At the rev-vdW-DF2 level, the bond-breaking step that turns adsorbed CHCC into adsorbed CCC plus hydrogen adatom on Co/Si-terminated CoSi2(110) (remark: not checked against measurements) shows a Δ_rE for separately adsorbed species of 0.86 eV. According to PBE0-D3(BJ)//ωB97X-D3(BJ), the gas-phase reaction between Al(CH3)2Cl and CF3 yielding Al(CH2)(CH3)Cl and CHF3 by abstraction (remark: the same calculation in ωB97M-V missed its lab check on activation energies) has a doublet TS enthalpy relative to isolated reactants (T = 298 K) of 26.2 kJ mol⁻¹. At the r2SCAN on r2SCAN+rVV10 geometries level, a surface Si atom (bonded to 3 N, and to N of the adsorbate; 0.2 Å below the adsorbate-free surface's top heavy atom; one of 3 alike) beside reacted Ti(NMe2)4 (split into C6H18N3Ti (on N and Si) and C2H6N (on Si)) on bare β-Si3N4 (0001) surface (coverage 0.67 per nm²) (remark: the surface is metastable, as it has a lower form; other products may be lower) shows a net Bader charge of the silicon atom in the ground state of 3.05 e, a Bader charge on Si in the core-hole state, including the charge of the hole of 2.94 e and an initial-state Si 2p3/2 CLS range over like atoms (max − min) of 0.16 eV. According to a mean-field microkinetic model on r2SCAN+rVV10//rev-vdW-DF2 (worse than guessing on published processes), thermal ALD of Ru on Ru(0001) from Ru(hfac)2(CO)2, then O2, then CH3OH (doses: 10 Pa for 2 s then 100 Pa for 10 s then 100 Pa for 10 s, with 5 s purges, hfac: hexafluoroacetylacetonate) (remark: this model missed its lab check; the model has no sink for the precursor's carbon, so any that stays limits growth; no growth of Ru, with solid RuO2 favoured; that may be false, as this functional puts deposition too far uphill) has a net Ru GPC at 100 °C of 0.00 atoms/nm². According to optB88-vdW//rev-vdW-DF2, Si3H8* dissociation to SiH3SiH2SiH2* and H* on C6H6-precovered (1.7 nm⁻²), Si-terminated C54-TiSi2(111) (1.82 nm² cell) (remark: the same calculation in rev-vdW-DF2 missed its lab check on clean surfaces' barriers; the saddle is mainly another motion than the bond's breaking; the clean surface's cell may differ in width) has a ΔE_a,app (covered − clean), with gas-phase reference states of -0.47 eV. According to transition-state theory on rev-vdW-DF2//r2SCAN+rVV10, the reaction (O)2Al(OiPr)* + H2O → (O)2Al(OH)* + iPrOH (co-reactant's ligand exchange; following O-H* + AlMe2(OiPr) → O-AlMe(OiPr)* + CH4 and then O-H* + O-AlMe(OiPr)* → (O)2Al(OiPr)* + CH4; the grafted Al is bonded to two O and one OH of the surface) on α-Al2O3(0001), hydroxylated, 15.3 bridging OH groups/nm² (1.37 nm² cell) (remark: r2SCAN+rVV10 missed its lab check on barriers; the products lie above the transition state) has a common logarithm of the barrier-crossing frequency per free site, in s⁻¹, from the gas at 1 Torr and 100 °C of 1.1, a common logarithm of the barrier-crossing frequency per free site, in s⁻¹, from the gas at 1 Torr and 200 °C of 1.2, a common logarithm of the barrier-crossing frequency per free site, in s⁻¹, from the gas at 1 Torr and 300 °C of 1.3, a common logarithm of the barrier-crossing frequency per free site, in s⁻¹, from the gas at 1 Torr and 400 °C of 1.4, a log10(k/s⁻¹) from the adsorbed state at 100 °C of 3.4 and a log10(k/s⁻¹) from the adsorbed state at 200 °C of 5.3. According to G0W0@ωB97X-D3(BJ)//ωB97X-D3(BJ), gaseous CH3CCl3 (name: 1,1,1-trichloroethane) has a binding energy of occupied level 7, counted from the highest, with levels of like energy grouped of 19.8 eV. At the r2SCAN on r2SCAN+rVV10 geometries level, a Cl atom (bonded to Mo) of intact adsorbed MoO2Cl2 on fluorinated ZnO(10-10) surface of wurtzite, 11.9 F per nm² (coverage 0.75 per nm²) (remark: the surface is metastable, as it has a lower form; partly dissociated, with a bond stretched by over 18%; at best metastable, as a reacted form is lower; a bond of the surface opens) shows a net Bader charge of the chlorine atom in the ground state of -0.43 e, a Bader charge on Cl in the core-hole state, including the charge of the hole of 0.14 e and a number of electrons gained by the adsorbate on core-hole formation from Bader analysis, which overestimates the charge transfer of 0.35. At the r2SCAN level, the Re interstitial (Re_i) in hexagonal TaSi2 (tantalum disilicide) (P6_222) shows a Re Bader charge of -2.53 e, a Re magnetic moment of 0 μB, an Ω_rel of 25.0 Å3, a nearest Re–Si separation of 2.24 angstrom and a nearest Re–Ta separation of 2.72 angstrom. At the r2SCAN level, an O atom (bonded to 2 In, 1 Ga and 1 Zn; 2.40 Å from the defect) at an O vacancy holding one H (charge -1; as H on metal; the missing O was bonded to 3 In and 1 Ga; nearest metals In at 2.2 Å, In at 2.6 Å, Ga at 2.7 Å, In at 2.8 Å and In at 3.3 Å) in amorphous In-Ga-Zn-O (In:Ga:Zn = 5:1:6) (remark: such values missed their lab check; a learned potential made the glass; it may ionize in a larger cell; metals trap two of the electrons, and in HSE06 such forms are almost never as stable as charge +1) shows a ¹⁷O quadrupole coupling constant (C_Q) of -3.50 MHz and an asymmetry parameter of the nuclear quadrupole interaction of 0.34. According to r2SCAN on HSE06 geometries, the complex formed by a Ca atom occupying a Ga lattice site and a Cd atom occupying a Ga lattice site (Ca_Ga–Cd_Ga) in wurtzite gallium mononitride (P6_3mc) (charge +1, spin 3/2, about C1 symmetry, nucleus: Ga with 4 N at 1.92 to 1.96 Å, 1.96 Å from the atom with the most spin, the higher in isotropic coupling's size of 2 such) (remark: a state with opposed spins is lower; the ground state is unsure; the isotropic part lacks core polarization; in a test radical the isotropic part was over 25% off the all-electron value) has an isotropic hf interaction constant a of ⁶⁹Ga of -31.5 MHz and an axial hyperfine coupling constant b of ⁶⁹Ga (with A∥ = a + 2b) of 0.83 MHz. According to r2SCAN+rVV10, Mg_Si at the coincidence-site-lattice interface between Si-terminated CoSi2(111) and bilayer graphene (one solute atom per 1.10 nm², matched at 3:7 surface cells, rotated by 10.9°, graphene strained by 0.1% and 0.1%) (remark: not checked against measurements; an idealized interface, with no sites tried inside the graphene) has a free-surface segregation energy from a substitutional site in bulk CoSi2 (negative if bound) (solute on the graphene fracture surface) of 1.57 eV.